Computed values

Compound & Symmetry & System & Functional & Remark & Surface energy [J/m²] \\
\hline
YInN2(110) slab & P4/mmm, No. 123 & 7.2 Å film & LDA & doubtful: it includes the strain energy of another functional's geometry & 1.11 \\
double perovskite Sr2NiMoO6(100) slab & I4/m, No. 87 & 5.6 Å film & MACE-MPA-0 (machine-learned potential) & not the ground state & 0.88 \\
TiS2(110) slab & I-42d, No. 122 & 9.6 Å film & r²SCAN & doubtful: it includes the strain energy of another functional's geometry & 0.08 \\
WP2(010) slab & Cmc2_1, No. 36 & 22.4 Å film & MACE-MPA-0 (machine-learned potential) & - & 1.20 \\